Calculated properties

[DFT (r2SCAN)] Sc6Pd5Ag in Immm: unscreened plasma energy of the conduction electrons = 5.89 eV, minimum principal-axis bare plasma energy ħω_p,min = 5.59 eV, energy of the lowest plasmon mode = 10.71 eV, Q_LSP (−ε′/ε″) at 633 nm = 0.91, solar energy absorption of an opaque layer = 38 %, luminous transmittance of a 10 nm thick film = 61 %
[DFT (r2SCAN)] Zr6PdGa in Pm-3: unscreened plasma energy of the conduction electrons = 3.42 eV, energy of the lowest plasmon mode = 16.13 eV, Q_LSP (−ε′/ε″) at 633 nm = 0.76, solar energy absorption of an opaque layer = 32 %, luminous transmittance of a 10 nm thick film = 21 %, mean ε2 over 800–2500 nm (interband only, no Drude term) = 54